Calculated properties

Rb2HgHfI6 in R-3 by r2SCAN+rVV10 → iodine 5p band centre (filled states only, valence band top at zero) -2.12 eV
AcLiCs2Br6 in P2_1/c, #14 by r2SCAN+rVV10 → bromine 4p band centre (filled states only, valence band top at zero) -0.91 eV
VTiLa2S6 in P2_1/c, #14 by r2SCAN → vanadium 3d band centre (filled states only, valence band top at zero) -1.41 eV, 3p orbital population per S atom (occupied states) 4.7, sulfur 3p band centre (filled states only, valence band top at zero) -3.24 eV
ThKCl5 in C2/c, #15 by r2SCAN+rVV10 → chlorine 3p band centre (filled states only, valence band top at zero) -1.12 eV
SnAg2SrSe2S2 in C2, #5 by r2SCAN+rVV10 → selenium 4p band centre (filled states only, valence band top at zero) -3.65 eV, 3p orbital population per S atom (occupied states) 4.9, sulfur 3p band centre (filled states only, valence band top at zero) -3.99 eV
Rb2GeBr6 in Fm-3m, #225 by r2SCAN+rVV10 → bromine 4p band centre (filled states only, valence band top at zero) -1.52 eV
NbSe2IBr in P-1, #2 by r2SCAN+rVV10 → bromine 4p band centre (filled states only, valence band top at zero) -3.19 eV
In2BiCsBr6 in R3, #146 by r2SCAN+rVV10 → indium 5s band centre (filled states only, valence band top at zero) -2.92 eV, 5p orbital population per In atom (occupied states) 0.9, 4p orbital population per Br atom (occupied states) 5.4, bromine 4p band centre (filled states only, valence band top at zero) -2.97 eV
MnLaBaTe4 in P2_1/m, #11 by r2SCAN+rVV10 → manganese 3d band centre (filled states only, valence band top at zero) -3.37 eV, 5s orbital population per Te atom (occupied states) 1.8, tellurium 5s band centre (filled states only, valence band top at zero) -10.85 eV, 5p orbital population per Te atom (occupied states) 4.8, tellurium 5p band centre (filled states only, valence band top at zero) -2.43 eV
UHgBr6 in P-1, #2 by r2SCAN+U → bromine 4p band centre (filled states only, valence band top at zero) -1.70 eV
Ga2FeSeS3 in P1, #1 by r2SCAN → selenium 4p band centre (filled states only, valence band top at zero) -3.13 eV, 3p orbital population per S atom (occupied states) 4.7, sulfur 3p band centre (filled states only, valence band top at zero) -3.59 eV
PaMnSeS2 in P2_1/m, #11 by r2SCAN → selenium 4p band centre (filled states only, valence band top at zero) -3.49 eV, 3p orbital population per S atom (occupied states) 4.6, sulfur 3p band centre (filled states only, valence band top at zero) -4.02 eV
NpAgBa2Se5 in Cmc2_1, #36 by r2SCAN+rVV10 → neptunium 5f band centre (filled states only, valence band top at zero) -1.22 eV, 4p orbital population per Se atom (occupied states) 4.8, selenium 4p band centre (filled states only, valence band top at zero) -2.04 eV
AlZn2AgSe4 in I-42m, #121 by r2SCAN → selenium 4p band centre (filled states only, valence band top at zero) -2.68 eV
AuCsP2S7 in C2/c, #15 by r2SCAN+rVV10 → sulfur 3p band centre (filled states only, valence band top at zero) -2.28 eV
ThLiKBr6 in P-31c, #163 by r2SCAN+rVV10 → bromine 4p band centre (filled states only, valence band top at zero) -0.92 eV
ZnTmCsSe3 in Cmcm, #63 by r2SCAN+rVV10 → selenium 4p band centre (filled states only, valence band top at zero) -1.87 eV
In2Na2Se3S in C2, #5 by r2SCAN+rVV10 → sulfur 3p band centre (filled states only, valence band top at zero) -1.79 eV
IrLaAs2 in R-3m, #166 by r2SCAN → arsenic 4s band centre (filled states only, valence band top at zero) -11.82 eV, 4p orbital population per As atom (occupied states) 3.5, arsenic 4p band centre (filled states only, valence band top at zero) -4.08 eV
ThI2Cl2 in C2/m, #12 by r2SCAN+rVV10 → chlorine 3p band centre (filled states only, valence band top at zero) -2.94 eV
SnHSe2 in Pm, #6 by r2SCAN+rVV10 → selenium 4p band centre (filled states only, valence band top at zero) -3.13 eV
Bi8Cs2Se13 in P2_1/m, #11 by r2SCAN+rVV10 → selenium 4p band centre (filled states only, valence band top at zero) -2.33 eV
Ag2TeS3 in Cmc21 by r2SCAN+rVV10 → sulfur 3p band centre (filled states only, valence band top at zero) -2.98 eV
SnRbBrCl2 in P2_1/m, #11 by r2SCAN+rVV10 → bromine 4p band centre (filled states only, valence band top at zero) -1.73 eV, 3p orbital population per Cl atom (occupied states) 5.5, chlorine 3p band centre (filled states only, valence band top at zero) -2.33 eV